## bare TiN(100), reaction hexyne → C6H10* (in which its C bonds to the surface's N; hexyne = 3-hexyne), 1.16 nm² cell
r2SCAN+rVV10 results
interatomic distance across the newly formed C–N bond in the relaxed product: 1.46 angstrom